Computed values

Q: What does vdW-DF-cx give for Ag substituting for Rh (next to 8 Cu and 4 Rh) in Rh3Cu4 (I4/mmm) (16.7% Ag)?
A: The density of states within about 0.4 eV of the Fermi energy is 0.789 states/eV per atom.

Q: What does r2SCAN give for Ba₄Ca₅ (I4/mmm, tetragonal)?
A: The density of states within about 0.4 eV of the Fermi energy is 1.452 states/eV per atom.

Q: What does rev-vdW-DF2 give for a (110)-oriented surface of Cd₂HgSSe₂ (Cmc2₁, orthorhombic) (12.8 Å thick film)?
A: The VBM depth below vacuum is 5.83 eV.

Task: estimate the DSH result for a Mg-on-Bi substitution in HBiSe₂O₆ (Cmc2₁, orthorhombic) (site fraction 1/4).
Answer: calculated largest spacing between adjacent energy levels near the Fermi level 3.768 eV, calculated ε(lowest unoccupied) − ε(highest occupied) 1.974 eV, total magnetization of the cell 1 Bohr magnetons and largest local spin magnetic moment μ_spin 0.273 Bohr magnetons

Q: What does SevenNet-0 (machine-learned potential) give for a Hf-on-Ti substitution in Ti₆Rh₇Al₁₆ (Fm3̄m, cubic) (site fraction 1/6)?
A: The ΔE_sub is -0.12 eV.

Task: estimate the r2SCAN result for a (010)-oriented surface of TiVO₄ (P2₁/m, monoclinic) (7.3 Å thick film).
Answer: E_surf 0.54 J/m^2

Q: What does vdW-DF2 give for a S-on-Sb substitution (site 6 of 8) in ordered In₀.₇₅Ga₀.₂₅Sb (Cm, monoclinic) (site fraction 1/24)?
A: The calculated ε(lowest unoccupied) − ε(highest occupied) is 0.000 eV.

Q: What does r2SCAN give for neutral antisite Zr on the I sublattice (3-fold site) in Zr₆BI₁₂ (R3̄, rhombohedral) (simulation box of 38 atoms)?
A: The mean radial shift ⟨Δr⟩ of the defect's first neighbours (negative if inward) is -0.126 Å and the largest host-atom relaxation distance is 0.238 Å.

Q: What does HSE06 give for a (010)-oriented surface of YIr₂B₂ (Fddd, orthorhombic) (6.9 Å thick film)?
A: The vacuum work function is 4.73 eV.

Q: What does r2SCAN give for a (110)-oriented surface of NaCaP (F4̄3m, cubic) (9.5 Å thick film)?
A: The VBM depth below vacuum is 3.92 eV.

Q: What does PBEsol give for a (010)-oriented surface of Pb₆Se₅Te (C2/m, monoclinic) (19.6 Å thick film)?
A: The E_surf is 0.43 J/m^2.

Q: What does r2SCAN give for a (311)-oriented surface of VRh₃ (Pm3̄m, cubic) (4.5 Å thick film)?
A: The density of states within about 0.2 eV of the Fermi energy is 0.768 states/eV per atom.

Task: estimate the r2SCAN result for a neutral vacant Y site in YZnIn₆ (P4/mmm, tetragonal) (simulation box of 32 atoms).
Answer: mean radial shift ⟨Δr⟩ of the defect's first neighbours (negative if inward) -0.135 Å and largest host-atom relaxation distance 0.225 Å

Q: What does bond-order (force field) give for a (010)-oriented surface of Cd₃Se₂Te (Fdd2, orthorhombic) (6.6 Å thick film)?
A: The E_surf is 0.66 J/m^2.

Q: What does PBEsol+SOC give for an As-on-O substitution in zircon GdVO₄ (site fraction 1/24) (remark: doubtful)?
A: The total magnetization of the cell is 42.68 Bohr magnetons, the largest local spin magnetic moment μ_spin is 6.744 Bohr magnetons and the highest atom-resolved orbital moment mL in absolute value is 0.025 Bohr magnetons.

Task: estimate the r2SCAN result for a (100)-oriented surface of Nb₂NiGe₂ (C2/m, monoclinic) (8.6 Å thick film).
Answer: vacuum work function 4.28 eV

Task: estimate the PBEsol result for the (010) surface of BeZnS2 (Pmn21) (7.2 Å film).
Answer: VBM depth below vacuum 6.01 eV

Q: What does PBEsol give for a Ge-on-Sb substitution in Th3P4-type U₃Sb₄ (6.25% Ge-doped)?
A: The total magnetization of the cell is 23.01 Bohr magnetons and the largest local spin magnetic moment μ_spin is 1.805 Bohr magnetons.

Task: estimate the rVV10 result for a two-dimensional crystal of Ga₂S₃ (Cmc2₁, orthorhombic) (1 ML).
Answer: CBM depth below vacuum 5.16 eV

Q: What does r2SCAN give for Sc substituting for Mg in MgNbOsGa (F-43m) (1 in 8)?
A: The lattice constant a is 6.284 Å, the average bond length at the dopant site (8 nearest neighbors) is 2.744 Å and the ΔV_atom/V_atom is 0.550 %.

Q: What does HISS+SOC give for a (110)-oriented surface of RuOsTe₄ (P2/m, monoclinic) (12.8 Å thick film)?
A: The VBM depth below vacuum is 5.19 eV.

Task: estimate the HSE03 result for NbP₂ (C2/m, monoclinic).
Answer: calculated E_gap 0.00 eV

Task: estimate the PBEsol result for a neutral vacant Zn site (10-fold site) in SrAg₉Zn₃ (C2/m, monoclinic) (vs. pure elements, 26 atoms/cell) (remark: doubtful: it relaxed to a cell whose proportions differ from the given one's by over 8%).
Answer: formation energy 1.07 eV

Q: What does PBEsol give for Hf3Pt (Pm-3n)?
A: The mean atomic volume is 18.9 Å3/atom.

Task: estimate the HSE06 result for a (110)-oriented surface of Ru₄NiAl₅ (P4/mmm, tetragonal) (8.4 Å thick film).
Answer: calculated E_gap 0.00 eV

Q: What does G0W0+BSE give for a two-dimensional crystal of MoSeTe (P6₃mc, hexagonal) (1 ML)?
A: The Eb^exc of the direct-exciton ground state is 0.453 eV and the energy of the lowest optically active exciton is 1.744 eV.

Task: estimate the PBEsol result for a neutral vacant Ta site (next to 4 Ru and 4 Ta) in Ta₃Ru (Fm3̄m, cubic) (in the ruthenium-rich limit, using a cell of 32 atoms).
Answer: formation energy 3.80 eV

Task: estimate the PBEsol result for a Sn-on-Ni substitution in Ni3Sn-type Ni₃In (site fraction 1/18).
Answer: density of states within about 0.4 eV of the Fermi energy 0.971 states/eV per atom and largest local spin magnetic moment μ_spin 0.000 Bohr magnetons

Task: estimate the r2SCAN+rVV10 result for a Mn-on-Ti substitution in lithium niobate-type MgTiO₃ (25% Mn-doped).
Answer: calculated largest spacing between adjacent energy levels near the Fermi level 2.567 eV and calculated ε(lowest unoccupied) − ε(highest occupied) 2.567 eV
In the lab, undoped MgTiO3 (R-3) shows a band gap of 3.7 eV (298 K).

Task: estimate the HSE06 result for a (101̄0)-oriented surface of WCoGe (P6̄2m, hexagonal) (20.7 Å thick film).
Answer: density of states within about 0.2 eV of the Fermi energy 0.323 states/eV per atom, spin polarisation in the vicinity of the Fermi level 2.58 % and largest local spin magnetic moment μ_spin 1.880 Bohr magnetons

Q: What does r2SCAN+rVV10 give for Ti₂CrRh (P4/mmm, tetragonal)?
A: The density of states within about 0.4 eV of the Fermi energy is 0.772 states/eV per atom.

Task: estimate the PET-OMat-S (machine-learned potential) result for Sc5RuPd4 (P4/mmm).
Answer: bulk elastic modulus 114 GPa